Simulation summary

Within r2SCAN+rVV10, the etch step *Al + *OH + HCl(g) + H2O(g) → *Al-Cl + H2O(g) + H2O(g) (HCl turning OH into H2O, with H2O as the proton's relay) on hydroxylated α-Al$_{2}$O$_{3}$(0001) with 5.1 μ1-OH and 5.1 μ-OH per nm² (1.37 nm² cell) (remark: the saddle covers only a later part of the step) is found to have a calculated E$_{g}$ of the thin slab at the TS, surface states included of 5.34 eV.
Within r2SCAN+rVV10, the etch step (*O)3SiF + H2O(g) → (*O)2SiF(OH) + *OH (H2O breaking the Si-O back bond) on amorphous SiO$_{2}$ surface bearing 1.4 free OH groups per square nanometer (at the Si that starts bonded to F at 1.58, O at 1.63, O at 1.63 and O at 1.65 Å, whose 1.65 Å bond breaks, 1.45 nm² cell) (remark: not checked against measurements; one patch of a glass that a learned potential made; one site of one small amorphous model; the surface is metastable, as it has a lower form) is found to have an adsorption energy E$_{ads}$ before reaction (negative = exothermic) of -0.95 eV and a reaction energy from separated reactants to product of -1.88 eV.
Within DFT (r2SCAN), an O atom (bonded to 1 In and 2 Ga; 3.98 Å from the defect) at an O vacancy holding one H (charge -1; as H on metal; the missing O was bonded to 1 In and 2 Ga; nearest metals Ga at 1.3 Å, Ga at 2.0 Å, In at 2.2 Å, Ga at 3.5 Å and Ga at 3.6 Å) in amorphous oxide of In and Ga in the atomic ratio 1:5 (remark: not checked against measurements; a learned potential made the glass; metals trap two of the electrons, and in HSE06 such forms are almost never as stable as charge +1; without the cell's charged background, about 0.2 eV higher per unit of positive charge; with the core hole its sign may differ) is found to have an initial-state oxygen 1s core-electron binding energy minus its mean value in the film without defects of 0.22 eV and an O 1s binding energy shift without final-state effects, relative to the same atom in the absence of the defect of -0.07 eV.
Within RPBE, a Ga DB (As_2O back-bonded) near Al$_{2}$O$_{3}$/In$_{0.5}$Ga$_{0.5}$As(001) with cation termination (0.5 Å into the In0.5Ga0.5As from interface 1, the upper cation-terminated (001) face of In0.5Ga0.5As against Al2O3, total charge 0, reaction: among the atoms of Ga-H + HCl, a step that breaks Cl-H and forms In-Cl, Al-O and H-H) (remark: one path at one site in one model; the H2 is bound to the site; the start is hardly a minimum; the products have a lower arrangement; not checked against measurements) is found to have a reaction energy, ΔE of -0.12 eV.
the reaction cyclo[C(CH2CH3)(SiI2)CHCHCHCH]* → (EtCp)* + SiI2* on Ni/Si-terminated NiSi(010) (axes b < a < c) was studied in r2SCAN+rVV10//rev-vdW-DF2 (remark: not checked against measurements), where its reaction energy relative to isolated adsorbed species, without coadsorbate interactions equals -0.57 eV.
Within hybrid DFT (HSE06), an adsorbed Ni atom on an isolated single layer of 2D antimony in the buckled honeycomb phase (remark: such values missed their lab check) is found to have an acceptor ionization energy (0/-) of 2.00 eV, a (0/-) level's depth below the conduction band minimum of -0.20 eV and a (0/-1) transition level referenced to vacuum of -3.24 eV.
Within DFT (r2SCAN), vacancy-assisted Ti migration in zirconium disilicide (space group Cmcm, #63) (on Zr's site, paired with a vacancy of Zr, axes c < a < b) (remark: this method missed its lab check) is found to have a Q at fixed vacancy concentration of 4.81 eV.
atomic H on H-precovered Ir(211) (5.5 H/nm²) (1.09 nm² cell) was studied in rev-vdW-DF2, where its net Bader charge of the adsorbate equals -0.08 e, its adsorption-induced work function shift Δφ equals -0.03 eV and its maximum harmonic vibrational wavenumber of the adsorbate equals 1432 1/cm.
The solute Ge on the (110) surface of molybdenum (space group Im$\bar{3}$m, #229) (unreconstructed, with the step along [1-11], on the vicinal (5 4 -1) surface with terraces 11.5 Å wide, one Ge per 8.1 Å of step, with Ge attached to the step as an adatom) was studied in DFT-PBEsol, where its Δz above the unrelaxed step-edge atoms equals -0.21 Å, its lateral position relative to the bulk-terminated step edge (lower-terrace side positive) equals 2.42 Å and its minimum Ge-Mo distance equals 2.59 Å.
the gas-phase reaction SiHClF$_{2}$ + HF → SiHF$_{3}$ + HCl was studied in ωB97M-V//ωB97X-D3(BJ) (remark: this method missed its lab check on activation energies), where its enthalpy of activation at 298 K (singlet pathway, from separated reactants) equals 94.3 kJ/mol.
Within r2SCAN on HSE06 geometries, a Ga atom occupying a Zr lattice site neighboring a N atom occupying an O lattice site in monoclinic zirconia (space group P2$_{1}$/c, #14) (charge -1, spin 1/2, on the O site with 3 Zr at a mean 2.09 Å, about C1 symmetry, nucleus: Zr with 6 O at 2.05 to 2.30 Å and 1 N at 2.21 Å, 2.21 Å from the atom with the most spin) (remark: this charge is never the stable one; the isotropic part is numerically unsure by about 3 MHz; the isotropic part lacks core polarization; in a test radical the isotropic part was over 25% off the all-electron value) is found to have an isotropic hyperfine parameter a for zirconium-91 of 14.9 MHz.
An O atom (neighbours Ga at 1.89 Å (which has 4 O), Zn at 2.00 Å (4 O), In at 2.15 Å (5 O), Zn at 2.16 Å (3 O); 2.4 Å from the defect) at an O vacancy (charge 0; the missing O was bonded to 1 Ga and 3 Zn; nearest metals Zn at 1.5 Å, Ga at 2.2 Å, Zn at 2.4 Å, Zn at 2.6 Å and Ga at 3.1 Å) in amorphous oxide with a metal composition of In:Ga:Zn = 1:3:6 (1 eV broadening, energy scale calibrated to ZnO's measured peak) was studied in r2SCAN with a full core hole (remark: not checked against measurements; a learned potential made the glass; it may ionize in a larger cell), where its O K-edge absorption cross section at the 1st of 2 peaks equals 1.10 Mb and its O K-edge XAS peak cross-section (peak 2 of 2) equals 0.50 Mb.
Within RPBE on r2SCAN geometries, Mo migration by the vacancy mechanism in PtAl2 (space group Fm-3m) (on Al's site, paired with a vacancy of Al) is found to have a Mo magnetic moment at the saddle point of 1.50 μB.
Within HSE06 on r2SCAN geometries, an O atom (bonded to 2 In and 2 Zn; 3.29 Å from the defect) at an O vacancy holding one H (charge -1; as H on metal; the missing O was bonded to 2 In and 2 Zn; nearest metals Zn at 1.8 Å, In at 1.8 Å, Zn at 2.3 Å, In at 2.3 Å and Zn at 3.3 Å) in amorphous oxide of In and Zn in the atomic ratio 2:1 (remark: such values missed their lab check; a learned potential made the glass; the structure isn't a minimum in HSE06; it may ionize in a larger cell; metals trap two of the electrons, and in HSE06 such forms are almost never as stable as charge +1; the sign means little, as η is near 1) is found to have a ¹⁷O quadrupolar coupling constant C_Q of 1.21 MHz.
An O atom (in C3H7AlO; bonded to C and Al, and to Hf of the surface) of the adsorbed product of the step O-H* + O-AlMe(OiPr)* → (O)2Al(OiPr)* + CH4 (earlier: AlMe2(OiPr) monomer binds at O-H and loses Me as CH4) on hydroxylated monoclinic HfO2(-111), with 2.3 terminal OH and 2.3 bridging OH per nm² (coverage 0.76 per nm²) was studied in r2SCAN ΔSCF on r2SCAN+rVV10 geometries (remark: not checked against measurements; the product may have lower forms), where its O 1s CLS vs. the central O of C–O–Al in gaseous Me2AlOiPr equals -0.12 eV, its initial-state part of the O 1s shift (relative to O bonded to C and Al in gaseous AlMe2(OiPr)) equals 1.17 eV and its final-state (screening) part of the O 1s shift (relative to O bonded to C and Al in gaseous AlMe2(OiPr)) equals -1.29 eV.
Within r2SCAN+rVV10, HF-adsorbed rutile SnO$_{2}$(110) (surface density 2.3 HF nm⁻², no preadsorbed species) (1.29 nm² cell) (remark: from a provisional projection; sensitive to the slab's thickness) is found to have an arithmetic mean of the H-O ICOHP over added H atoms bonded to 1 O of -9.19 eV and an average covalent bond order ICOBI between H and O for newly added H bonded to 1 O of 0.75.
Within transition-state theory on r2SCAN+rVV10, the reaction Ti-O + CH3OH → Ti-OCH3 + H-O of one molecule with one Ti-O bond in a-TiO$_{2}$ (at one 1.95 Å bond picked as typical, with the attacked Ti bonded to 6 O, and the leaving O to 3 Ti at angles of 107° and 135° to the bond) (remark: not checked against measurements; a learned potential made the glass; other bonds change too; the search is unsure in glasses with a metal; includes the molecule's move from another atom, where it may react more easily; rough, as the saddle's unstable mode wasn't resolved; the attacked bond doesn't fully break; a higher saddle may lie on the way; no tunnelling or back reaction) is found to have a common logarithm of the rate constant in s⁻¹ at T = 400 °C, given a molecule neighboring the bond of 6.0 and a common logarithm of the rate constant in s⁻¹ at T = 900 °C, given a molecule neighboring the bond of 8.9.
An O atom (bonded to 2 Ga and 1 Zn; 3.59 Å from the defect) at an O vacancy (charge 0; the missing O was bonded to 1 In, 1 Ga and 1 Zn; nearest metals Ga at 1.7 Å, In at 1.8 Å, Zn at 1.9 Å, Ga at 3.7 Å and In at 4.0 Å) in amorphous In-Ga-Zn oxide (In:Ga:Zn = 1:2:1) was studied in DFT (r2SCAN) (remark: not checked against measurements; a learned potential made the glass; with the core hole its sign may differ), where its initial-state oxygen 1s core-electron binding energy minus its mean value in the film without defects equals -0.22 eV and its O 1s binding energy shift without final-state effects, relative to the same atom in the absence of the defect equals 0.01 eV.
wz-Zn$_{0.67}$Mg$_{0.33}$O alloyed with S at an anion fraction of 8.33% (stress-free, one quasi-random Zn32Mg16O44S4 cell) was studied in DFT (r2SCAN) (remark: not checked against measurements), where its stiffened longitudinal acoustic velocity along c equals 6.79 km s⁻¹.
Within LAK on r2SCAN geometries, a Ga atom (bonded to 5 O; 3.36 Å from the defect) at interstitial H (charge +1; as a hydroxyl; nearest metals Zn at 2.5 Å, Ga at 2.6 Å, In at 2.6 Å, Ga at 2.8 Å and Ga at 2.8 Å) in amorphous In-Ga-Zn oxide (In:Ga:Zn = 1:4:1) (remark: such values missed their lab check; a learned potential made the glass; includes a lasting rearrangement of the glass) is found to have a ⁷¹Ga C_Q of 5.5 MHz.
an isolated Bi atom adsorbed on the basal plane of single-layer 1T-ZrS$_{2}$ was studied in DFT-PBEsol (remark: the same calculation in r2SCAN+rVV10 missed its lab check on metal adatoms), where its ΔE$_{ads}$ from the free atom (negative = exothermic) equals -1.288 eV.
Within DFT (r2SCAN), Mg at the (21-31) twin boundary in hcp Ru (substituting for Ru, 1.07 solute atoms per nm²) is found to have a shortest Mg–Ru interatomic distance of 2.65 Å, a net Bader charge of the Mg solute atom of 1.59 e and a GB expansion along the plane normal, referenced to the clean GB of 0.04 Å.
Within hybrid DFT (HSE06), a Sc atom occupying an Al lattice site neighboring a N interstitial in aluminum nitride (charge 0, spin 1/2, about Cs symmetry, nucleus: Al with 4 N at 1.87 to 1.90 Å, 4.49 Å from the atom with the most spin, mean of 2 alike) is found to have a ²⁷Al C$_{Q}$ of 2.14 MHz, an EFG asymmetry parameter η of 0.18, a spin-up minus spin-down electron count in the atom's Voronoi cell of 0.005 electrons, a s-orbital spin population in the atom's PAW sphere of 0.002 electrons, an integrated p spin density inside the atomic PAW sphere of 0.003 electrons and an integrated d spin density inside the atomic PAW sphere of 0.001 electrons.
A B-on-N antisite in boron nitride (space group F$\bar{4}$3m, #216) (charge +1, spin 1/2, about Cs symmetry, nucleus: B with 4 N at 1.55 to 1.57 Å, 4.0 Å from the atom with the most spin, mean of 2 alike) was studied in PBEsol on HSE06 geometries (remark: the ground state is unsure), where its isotropic ¹¹B hyperfine coupling constant equals 5.98 MHz, its dipolar hyperfine coupling T of ¹¹B (A∥ = a$_{iso}$ + 2T) equals 1.81 MHz, its e²qQ/h for ¹¹B equals 0.28 MHz and its spin-up minus spin-down electron count in the atom's Voronoi cell equals 0.012 electrons.
CH$_{2}$ on the (111) surface of rhodium precovered with 11.9 fluorine atoms per nm² (1.01 nm² cell) was studied in rev-vdW-DF2, where its net Bader charge of the adsorbate equals 0.07 e, its adsorption-induced work function shift Δφ equals -0.20 eV and its maximum harmonic vibrational wavenumber of the adsorbate equals 2974 1/cm.
Ca+Ge co-substituted rocksalt GaN (cation-site fractions: 4.17% Ca, 4.17% Ge) (stress-free, one quasi-random Ga44Ca2Ge2N48 cell) was studied in DFT-PBEsol (remark: the same calculation in r2SCAN+rVV10 missed its lab check), where its energy relative to the wurtzite-type (B4) structure equals 774.1 meV per formula unit.
A Li atom occupying a Si lattice site in silicon carbodiimide nitride (space group Aea2, #41) (with chemical potentials relative to the elements of -1.95 eV for Li and -2.98 eV for Si) was studied in r2SCAN with HSE06 band edges (remark: the host itself is unstable; the chemical potentials are unsure; an unsure finite-size correction; not checked against measurements), where its defect formation energy of the -3 charge state for E$_{F}$ at the valence band edge equals 12.63 eV.
Within DFT (r2SCAN), Zn$_{2}$SnO$_{4}$ (P$_{4122}$) with Mo at 1.5×10²¹ cm⁻³ on 6.25% of Zn sites (periodic array of neutral dopants, site beside 6 O, at the undoped r2SCAN lattice, no spin-orbit coupling) (remark: not checked against measurements) is found to have a Mo d-band center (minority spin, in the conduction band) relative to the valence band maximum of 4.79 eV, an onset of the minority-spin Mo d-derived conduction-band states above the VBM of 4.23 eV, an upper edge of the minority-spin Mo d resonance in the conduction band relative to the VBM of 5.25 eV, a fractional occupation of the conduction-band Mo d level in the minority spin channel of 0.0 % and a Mo weight of the minority-spin Mo d level in the CB of 63 %.
Within LAK on r2SCAN geometries, an In atom (bonded to 6 O at 2.08 to 2.47 Å) in amorphous oxide of In and Ga in the atomic ratio 2:1 (defect-free, quenched sample 4) (remark: such values missed their lab check, which had only other elements; a learned potential made the glass; the sign means little, as η is near 1) is found to have a C_Q(¹¹⁵In) of 274 MHz.
Within r2SCAN+rVV10, the etch step (*Si)(*SiH)Si(OH)2 + H2O(g) + H2O(g) → (*Si)Si(OH)3 + *SiH2 + H2O(g) (H2O breaking the Si-Si chain bond, with a second H2O as the proton's relay; once the site has reacted with 1 H2O) on Si(110):H (1 H per top Si) (1.25 nm² cell) (remark: its k-points omit Γ, so the gap may be too wide) is found to have a lowest unoccupied eigenvalue of the reacted slab, referenced to the vacuum level, with no gas-phase products present of -2.95 eV.
Within HISS, the near-interfacial P_Si defect with H incorporated in HfO$_{2}$-on-Si(001) (0.4 Å into the Si from interface 1, the upper (001) face of Si against HfO2) (remark: one site in one model; not checked against measurements) is found to have a H binding energy at fixed charge state q = 0 (free-atom reference, positive = bound) of 3.18 eV.
Within PBE0-D3(BJ)/SMD//B3LYP-D4, Si–O bond scission by H$_{3}$PO$_{4}$(aq) in the SiF$_{3}$-OB(OH)$_{2}$ cluster model of borosilicate glass (3 further explicit waters, etchant at 1 mol/L, associative path) (remark: this method missed its lab check) is found to have a relative Gibbs energy of the post-reaction complex (25 °C, separated reactants as zero) of 5.8 kJ/mol.